DFT results

| crystal | space group | system | functional | work function [eV] |
|---|---|---|---|---|
| (010)-oriented Ni3AgSn3 surface | Cm | 10.2 Å slab | HISS | 4.58 |